amorphous SiO2 with 4.1 OH per nm², reaction O-H* + Ru(PhEt)(Et-chd) → O-Ru(PhEt)(Et-chd·H)* (Ru(PhEt)(Et-chd) = (1-ethyl-1,4-cyclohexadiene)(ethylbenzene)ruthenium) at a full inhibitor layer of butylphosphonic acid (bound by BuPO3H2 + OH* → PC4H10O3* + H2O; 3.4 per nm²), less one molecule per cell,, 1.45 nm² cell, gas at 10 Pa; transition-state theory on optB88-vdW//r²SCAN+rVV10 (remark: not checked against measurements; a spectator ligand has slipped on or left its metal; an unconfirmed saddle; one patch of a glass that a learned potential made; the product can fall back, so it assumes a further step that takes 1 s; the slab has a lower form; with estimated vibrations); log10 of the net rate per site in s⁻¹, ignoring competing reactions (150 °C): -21.8; log10 of the net rate per site in s⁻¹, ignoring competing reactions (250 °C): -20.0; log10 of the net rate per site in s⁻¹, ignoring competing reactions (350 °C): -19.5